r2SCAN meta-GGA predicts that Ce₂TaNbN₆ (cerium tantalum niobium nitride) in P2₁/c has a theoretical smallest direct gap of 0.44 eV and a bandgap calculated with spin–orbit coupling (SOC) of 0.42 eV.

HSE06 hybrid DFT gives Rb2Pt3US6 in Fmmm a theoretical smallest direct gap of 2.20 eV.

r2SCAN meta-GGA predicts that Ca₂ZnSnF₈ (calcium zinc tin fluoride) in P2/m has a theoretical smallest direct gap of 4.29 eV and a bandgap calculated with spin–orbit coupling (SOC) of 3.59 eV.

HSE06 hybrid DFT gives LiCe₂ScS₅ (lithium cerium scandium sulfide) in Cmc2₁ a theoretical smallest direct gap of 1.61 eV.

In experiments on SiC (R3m), the band gap is 2.86 eV (21R, 4.2 K, indirect, exciton gap (exciton binding energy not added)). In experiments on SiC (cubic, F-43m), the smallest direct gap is 6.0 eV (300 K). HSE06 hybrid DFT predicts that 21R-silicon carbide has a theoretical smallest direct gap of 3.95 eV and a bandgap calculated with spin–orbit coupling (SOC) of 2.73 eV.

r2SCAN+U gives CuFe₅(PO₄)₆ in R3 a theoretical smallest direct gap of 1.09 eV.

HSE06 hybrid DFT predicts that Fr₂RbEuF₆ (francium rubidium europium fluoride) in Fm3̄m has a theoretical smallest direct gap of 5.30 eV.

HSE06 hybrid DFT predicts that ScZr₃F₁₅ (scandium zirconium fluoride) in R3̄c has a theoretical smallest direct gap of 7.90 eV and a bandgap calculated with spin–orbit coupling (SOC) of 7.89 eV.

HSE06 hybrid DFT gives Cs₄Sr₃F₁₀ (cesium strontium fluoride) in I4/mmm a theoretical smallest direct gap of 7.98 eV and a bandgap calculated with spin–orbit coupling (SOC) of 7.93 eV.

HSE06 hybrid DFT predicts that NpSe₂BrCl in P1̄ has a theoretical smallest direct gap of 1.63 eV.

HSE06 hybrid DFT gives Li₂CuBr₃ (lithium copper bromide) in Imm2 a theoretical smallest direct gap of 3.81 eV and a bandgap calculated with spin–orbit coupling (SOC) of 3.80 eV.

r2SCAN+rVV10 gives C₂₅H₂₈N₂O₁₂S₂ in P1 a theoretical smallest direct gap of 2.73 eV.

HSE06 hybrid DFT predicts that K3Pr2AcSe6 in C2/m (remark: 4f levels left out) has a theoretical smallest direct gap of 3.15 eV, a bandgap calculated with spin–orbit coupling (SOC) of 2.70 eV and a theoretical E_g^dir (with SOC) of 3.09 eV.

HSE06 hybrid DFT predicts that NaAg₂Br₂Cl in Cmc2₁ has a theoretical smallest direct gap of 3.28 eV and a bandgap calculated with spin–orbit coupling (SOC) of 3.24 eV.

HSE06 hybrid DFT gives Na₄SnO₄ (sodium orthostannate) in P1̄ a theoretical smallest direct gap of 3.77 eV, a bandgap calculated with spin–orbit coupling (SOC) of 3.77 eV and a theoretical E_g^dir (with SOC) of 3.77 eV.

HSE06 hybrid DFT predicts that HTeO₃ in Pna2₁ has a theoretical smallest direct gap of 3.99 eV, a bandgap calculated with spin–orbit coupling (SOC) of 3.95 eV and a theoretical E_g^dir (with SOC) of 4.00 eV.

HSE06 hybrid DFT predicts that K₄RuH₆ (potassium ruthenium hydride) in R3̄c has a theoretical smallest direct gap of 2.27 eV and a bandgap calculated with spin–orbit coupling (SOC) of 2.21 eV.

r2SCAN+U gives Sr2Mn(BO3)2 in R-3m a theoretical smallest direct gap of 3.43 eV.

HSE06 hybrid DFT predicts that Cr₅(PO₄)₄ in P1̄ has a theoretical smallest direct gap of 2.81 eV.

r2SCAN meta-GGA gives Gd2W2O9 in P-1 a theoretical smallest direct gap of 3.44 eV and a bandgap calculated with spin–orbit coupling (SOC) of 3.41 eV.

r2SCAN+rVV10 gives C20H8Cl2N4O4 in P21/c a theoretical smallest direct gap of 2.42 eV.

HSE06 hybrid DFT predicts that Sr2TaN3 in Cmc21 has a theoretical smallest direct gap of 3.48 eV, a bandgap calculated with spin–orbit coupling (SOC) of 3.28 eV and a theoretical E_g^dir (with SOC) of 3.47 eV.

HSE06 hybrid DFT gives P4O6S4 in I-4c2 a theoretical smallest direct gap of 5.19 eV and a bandgap calculated with spin–orbit coupling (SOC) of 5.19 eV.

r2SCAN meta-GGA predicts that Pm₄N₂S₃ in C2/m (remark: 4f levels left out) has a theoretical smallest direct gap of 1.57 eV.

r2SCAN+U+rVV10 predicts that CoGa₂Br₆Cl₂ in C2/m has a theoretical smallest direct gap of 2.74 eV.

HSE06 hybrid DFT predicts that Sr2Co2O5 in P1 has a theoretical smallest direct gap of 2.06 eV.

HSE06 hybrid DFT gives LiAm₃TaO₆ (lithium americium tantalum oxide) in R3̄c a theoretical smallest direct gap of 1.45 eV.

r2SCAN+rVV10 predicts that C32H26O2 in P-1 has a theoretical smallest direct gap of 1.68 eV.

HSE06 hybrid DFT gives pyrochlore Tl₂Ge₂O₇ a theoretical smallest direct gap of 1.41 eV, a bandgap calculated with spin–orbit coupling (SOC) of 1.34 eV and a theoretical E_g^dir (with SOC) of 1.39 eV.

HSE06 hybrid DFT gives (VO)₃(AsO₄)₂·2H₂O in P1̄ a theoretical smallest direct gap of 2.79 eV.

HSE06 hybrid DFT predicts that Mg₂Sn₂As₃P in C2 has a theoretical smallest direct gap of 1.49 eV, a bandgap calculated with spin–orbit coupling (SOC) of 1.42 eV and a theoretical E_g^dir (with SOC) of 1.42 eV.

HSE06 hybrid DFT predicts that Bi₃(O₂)(PO₄)₃ in C2 has a theoretical smallest direct gap of 4.59 eV and a bandgap calculated with spin–orbit coupling (SOC) of 4.54 eV.